Compound & Symmetry & System & Method & Remark & Result \\
\hline
aqueous Ga(OH)$_{2}$(H$_{2}$O)-AsH$_{2}$ + H$_{3}$PO$_{4}$ reaction (Ga–As cleavage, GaAs cluster model) & - & 1 further explicit water, etchant at 1 mol/L, a path on which the metal first binds the new group & PBE0-D3(BJ)/SMD//B3LYP-D4 & this method missed its lab check; in ωB97M-V/SMD it lies below a neighboring minimum, so is no barrier from that side; includes the metal's uptake of water; the metal may hold too few waters & Gibbs energy of the third transition state relative to the separated reactants (Ga-As breaks, 25 °C) -13.9 kJ/mol \\
clean amorphous InGaZnO$_{4}$ surface & - & C atom (in C3H9Si; bonded to 3 H and Si; one of 3 alike) of reacted SiMe3Cl (split into C3H9Si (on O) and Cl (on Zn)), coverage 0.86 per nm² & r2SCAN ΔSCF on r2SCAN+rVV10 geometries & its lab check passed, but had no case like this; one small patch, and a learned potential made the glass; other products may be lower & core-level C 1s binding energy (from the vacuum level of the adsorbate-free surface, calibrated to one measured line) 290.22 eV \\
interstitial H in amorphous In-Ga-Zn oxide (In:Ga:Zn = 5:1:3) & - & 168-atom sample no. 3 & HISS + transition-state theory with r2SCAN prefactors & a learned potential made the glass; the activation energy is too high, to judge by measurements & activation energy of the defect's diffusivity (charge +1, 100 to 400 °C) 1.35 eV; log10 of the diffusivity's Arrhenius prefactor in cm²/s (charge +1, 100 to 400 °C) -1.9 \\
α-Al$_{2}$O$_{3}$(0001) (hydroxylated, 15.3 μ-OH/nm²) & - & ordered monolayer of the silanetriol C11H26O4Si (O-H* + R-Si(OH)3 → O-Si(OH)2R* + H2O, R = 11-hydroxyundecyl), 5.11 molecules per nm², 1 per cell & rev-vdW-DF2 & this kind of calculation missed its lab check; such changes were mostly too negative; the silanes aren't cross-linked & change in work function on coating (the step in the vacuum level, with no band bending) 1.72 eV \\
bare W(110) slab & - & reaction [S]* + Mo(C6H6)2 → [S]Mo(C6H6)* + C6H6 at a full inhibitor layer of butanethiol (bound by BuSH → C4H9* + S* + ½ H2; 2.7 per nm²), 1.48 nm² cell & rev-vdW-DF2//r2SCAN+rVV10 & not checked against measurements; a structure isn't fully relaxed; an unconfirmed saddle & transition-state energy (relative to the separated reactants) 1.79 eV \\
Al + Cl system (two neutral atoms in free space) & - & lowest electronic state found, classical scattering by the repulsive part of the potential, by centre-of-mass energy & scalar-relativistic CCSD(T) & not checked against measurements & momentum-transfer cross section (at 100 eV) 3.03 Å²; momentum-transfer cross section (at 300 eV) 1.58 Å²; momentum-transfer cross section (at 1000 eV) 0.717 Å²; momentum-transfer cross section (at 3000 eV) 0.293 Å² \\
H$_{2}$ on H-precovered Rh(111) (13.9 H/nm²) & - & 1.01 nm² cell & RPBE//rev-vdW-DF2 & the same calculation in rev-vdW-DF2 missed its lab check on clean surfaces; it may split as it lands & change in adsorption energy from the clean surface (positive if weaker) 0.30 eV \\
amorphous In-Ga-Zn-O (In:Ga:Zn = 3:1:2) & - & O atom (bonded to 2 In and 2 Zn; 2.48 Å from the defect) at an O vacancy holding one H (charge -1; as H on metal; the missing O was bonded to 2 In, 1 Ga and 1 Zn; nearest metals Ga at 1.9 Å, Zn at 1.9 Å, In at 2.1 Å, In at 2.3 Å and In at 3.7 Å) & DFT-r2SCAN & not checked against measurements; a learned potential made the glass; metals trap two of the electrons, and in HSE06 such forms are almost never as stable as charge +1; without the cell's charged background, about 0.2 eV higher per unit of positive charge; with the core hole its sign may differ & initial-state O 1s binding-energy shift (relative to its element's mean in the defect-free film) -0.16 eV; initial-state O 1s binding-energy shift (relative to the same atom without the defect) -0.04 eV \\
C$_{5}$H$_{7}$NO$_{4}$²⁻(aq) & - & singlet; ligand, in any protonation state: L-glutamate & ωB97M-V/SMD//B3LYP-D4 with 12 explicit outer waters & - & mean total intrinsic atomic orbital charge on the outer waters -0.72 e \\
gas-phase dissociative ionization e⁻ + ZrCpMe2 → ZrCpMe + CH3⁺ + 2 e⁻ & - & - & PBE0-D3(BJ)//ωB97X-D3(BJ) & not checked against measurements & thermochemical threshold energy at 0 K 12.88 eV \\
Ta(OMe)5 adsorbed on α-cristobalite SiO2(101) with 4.9 single silanols per nm² & - & coverage 0.61 per nm², intact & r2SCAN+rVV10 & - & shortest bond from adsorbate Ta to surface O 2.35 Å; shortest hydrogen bond (O-H···O, from the surface's H to the acceptor) 1.57 Å; largest change in Ta-O bond length on adsorption 0.071 Å; largest change in C-O bond length on adsorption 0.024 Å \\
a single Ag adatom on Ru(0001), with a full layer of H in fcc hollows & - & - & transition-state theory on RPBE with r2SCAN+rVV10's prefactor & the same calculation in r2SCAN+rVV10 missed its lab check on barriers & rate per path of hopping in the easiest direction (25 °C) 8.3e+08 s⁻¹; rate per path of hopping in the easiest direction (100 °C) 3.6e+09 s⁻¹; rate per path of hopping in the easiest direction (250 °C) 2e+10 s⁻¹; rate per path of hopping in the easiest direction (400 °C) 5e+10 s⁻¹ \\
MoCl on Cl-precovered Mo(321) (7.2 Cl/nm²) & - & 1.11 nm² cell & rev-vdW-DF2 & this method missed its lab check on clean surfaces; the layer rearranges into a higher form than its reference, and a lower one may exist; an adsorbed state may be short-lived & formation energy (against Mo(s), HCl(g) and H2(g)) -0.14 eV; change in adsorption energy from the clean surface (positive if weaker) 1.69 eV \\
OH-terminated Si(111) (one OH per surface Si atom) & - & surface O atom (bonded to Si, and to Hf of the adsorbate; 0.1 Å below the adsorbate-free surface's top heavy atom) beside the adsorbed product of the step O-H* + HfCl4 → O-HfCl3* + HCl, coverage 0.87 per nm² & HSE06 ΔSCF on r2SCAN+rVV10 geometries & its lab check passed, but had no case like this; an idealized termination; the product may have lower forms & core-level O 1s binding energy (from the vacuum level of the adsorbate-free surface, calibrated to one measured line) 534.91 eV \\
monoclinic Ga$_{2}$O$_{3}$ & - & defect pair of an O interstitial and a Si atom occupying a Ga lattice site, charge 0, spin 1/2, on the Ga site with 4 O at a mean 1.84 Å, about C1 symmetry, nucleus: Ga with 6 O at 1.92 to 2.09 Å, 3.38 Å from the atom with the most spin & PBEsol on HSE06 geometries & this charge is never the stable one; the isotropic part lacks core polarization & isotropic ⁶⁹Ga hyperfine coupling a -22.4 MHz; axial ⁶⁹Ga hyperfine coupling b (A∥ = a + 2b) 1.12 MHz \\
cubic titanium carbide TiC & Fm$\bar{3}$m & cleavage on the (311) plane, cut between atomic planes 0.65 Å apart, with C outermost on one side and Ti on the other & DFT-r2SCAN & - & density of broken bonds 32.2 per nm²; longitudinal elastic stiffness along the plane's normal 523 GPa \\
a-Si$_{3}$N$_{4}$ with 4.3 NH$_{2}$/nm² and 4.3 NH/nm² & - & reaction N-H* + Hf(NMe2)4 → N-Hf(NMe2)3* + HNMe2 (Hf(NMe2)4 = tetrakis(dimethylamido)hafnium) at a full inhibitor layer of trichloro(propyl)silane (bound by Si(nPr)Cl3 + H* → SiC3H7Cl2* + HCl; 2.6 per nm²), less one molecule per cell,, 1.16 nm² cell, gas at 10 Pa & transition-state theory on HSE06-D3(BJ)//r2SCAN+rVV10 & not checked against measurements; its edge-sharing tetrahedra may be unusually reactive; one patch of a glass that a learned potential made; the slab has a lower form; with estimated vibrations & log10 of the net rate per site in s⁻¹, ignoring competing reactions (150 °C) -13.4; log10 of the net rate per site in s⁻¹, ignoring competing reactions (250 °C) -12.2; log10 of the net rate per site in s⁻¹, ignoring competing reactions (350 °C) -11.3 \\
amorphous In-Ga-Zn oxide (In:Ga:Zn = 2:2:1) & - & Ga atom (bonded to 4 O; 2.27 Å from the defect) at interstitial H (charge +1; as a hydroxyl; nearest metals Ga at 2.3 Å, Ga at 2.3 Å, Zn at 2.4 Å, Zn at 2.5 Å and In at 2.6 Å) & HSE06 on r2SCAN geometries & such values missed their lab check; a learned potential made the glass; includes a lasting rearrangement of the glass & quadrupole coupling C_Q of ⁷¹Ga 18.2 MHz \\
Nb_Si in MoSi$_{2}$(112) (tetragonal phase, Si termination, depth 0.5 Å) & - & Nb relaxes off the site & RPBE on rescaled rev-vdW-DF2 geometries & the same calculation in rev-vdW-DF2 missed its lab check on pure metals & substitution energy (Nb taken from solid Nb, Si returned to solid Si) 0.94 eV; segregation energy (from the like site 4.4 Å deep, negative if this site is favored) -0.59 eV \\
wurtzite-structure GaN with an overall cation-site Sc fraction of 41.7% and the dopants filling adjacent cation layers along c in turn & - & stress-free, Ga28Sc20N48 cell, uniform polarization reversal through the layered hexagonal structure & DFT (LDA) & - & spontaneous polarization (half the charge switched along c) 119.9 μC/cm² \\
amorphous HfO$_{2}$ layer between (001)-oriented Ti$_{3}$AlC electrodes & - & Hf atom (bonded to 5 O at 2.05 to 2.15 Å; 2.2 Å from the defect's centre; 2.8 Å into the amorphous HfO2 from the electrode's outer plane) at an O vacancy (1.8 Å into the amorphous HfO2 from the electrode's outer plane) in a stack & DFT-r2SCAN & one small model of the interface; the stack's own moments are left out & Bader charge of Hf (ground state) 2.48 e; gain of electrons on the atom with a core hole (in the bands within about 1 eV of the Fermi level) 0.68 \\
dissociative electron attachment to gas-phase BH$_{2}$Br yielding BH$_{2}$⁻ + Br & - & - & r2SCAN-D4//ωB97X-D3(BJ) & not checked against measurements; a ground state's spin is unsure & thermochemical threshold energy at 0 K 4.01 eV \\
Ti(OiPr)4 adsorbed on TiN(111), with a full layer of O in the places of the next N, and H on one O in three & - & coverage 0.62 per nm², intact & rev-vdW-DF2 & not checked against measurements; an idealized termination & adsorption energy (negative if bound) -1.81 eV \\
[MoO$_{2}$(C$_{7}$H$_{5}$O$_{3}$)(OH)(H$_{2}$O)] dissolved in water & - & octahedral, singlet, ligand bound by 1 carboxyl O and 1 phenolic O, protonated at carboxyl O; ligand, in any protonation state: salicylate & B3LYP-D4/C-PCM with 12 explicit outer waters & - & number of hydrogen bonds accepted from the outer waters 3 \\
bare C54-TiSi2(001) & - & surface Ti atom (bonded to 7 Si, and to O and N of the adsorbate; 0.1 Å above the adsorbate-free surface's top heavy atom) beside intact adsorbed N2O, coverage 0.64 per nm² & RPBE ΔSCF on r2SCAN+rVV10 geometries & its lab check passed, but had no case like this; the thin slab distorts; the surface is metastable, as it has a lower form; its calibration, in a metal, may not carry over; at best metastable, as a reacted form is lower & core-level Ti 2p3/2 binding energy (from the Fermi level, calibrated to one measured line) 454.11 eV \\
substitutional Ru on the Cu site in amorphous Cu$_{50}$Ta$_{50}$ & - & mean over sites & PBEsol on r2SCAN geometries & the same calculation in r2SCAN missed its lab check; a learned potential made the glass; only 2 sites gave a value; sites were chosen for an easy hop of the host's atom & activation energy of the vacancy hop relative to Cu's own (barrier difference less binding) 0.00 eV \\
orthorhombic nickel silicide NiSi & Pnma & Mn atom occupying a Ni lattice site & RPBE & not checked against measurements & formation energy relative to that of Mn's most stable site (extreme Ni-rich limit, where a native defect costs no energy) 0.46 eV; formation energy relative to that of Mn's most stable site (extreme Si-rich limit, where a native defect costs no energy) 0.00 eV; formation energy relative to that of Mn's most stable site (chemical potentials midway between their two extremes) 0.00 eV \\
rhombohedral BaTiO3 & R3m & interstitial Cr & r2SCAN with HSE06 band edges & a lower state may be missing; the carriers may be the host's own; a charge may not be stable; a further charge may be stable & highest stable charge 6 e \\
gas-phase dissociative ionization e⁻ + SnF(dmamp) → Sn(dmamp)⁺ + F + 2 e⁻ & - & dmamp: 1-dimethylamino-2-methyl-2-propoxo & PBE0-D3(BJ)//ωB97X-D3(BJ) & not checked against measurements & thermochemical threshold energy at 0 K 10.66 eV \\
aluminum nitride AlN & - & defect pair of an interstitial H atom and an Al vacancy defect, charge +1, spin 3/2, about Cs symmetry, nucleus: Al with 4 N at 1.87 to 1.89 Å, 1.89 Å from the atom with the most spin & DFT-HSE06 & a state with opposed spins is lower; the ground state is unsure; the isotropic part lacks core polarization & principal ²⁷Al hyperfine value (smallest in size) -8.80 MHz; principal ²⁷Al hyperfine value (middle in size) -9.87 MHz; principal ²⁷Al hyperfine value (largest in size) -10.0 MHz \\
rupture of the Si–N linkage of Si(NH$_{2}$)F$_{2}$–NH$_{2}$ (a molecular model of silicon nitride) by HF and H$_{3}$O⁺ acting together in water & - & 3 further explicit waters, etchant at 1 mol/L, its parts already together, associative path & ωB97M-V/C-PCM//B3LYP-D4 & this method missed its lab check & Gibbs energy of the fifth intermediate relative to the separated reactants (adduct, 25 °C) -127.9 kJ/mol; Gibbs energy of the fifth transition state relative to the separated reactants (Si-N breaks, 25 °C) -66.2 kJ/mol; Gibbs energy of the product complex relative to the separated reactants (25 °C) -158.1 kJ/mol \\
gaseous Mo(CO)3(PF3)⁺ & - & doublet, cation of: tricarbonyl(trifluorophosphine)molybdenum & PBE0-D3(BJ)//ωB97X-D3(BJ) & - & electronic energy of the quartet relative to the doublet 0.38 eV \\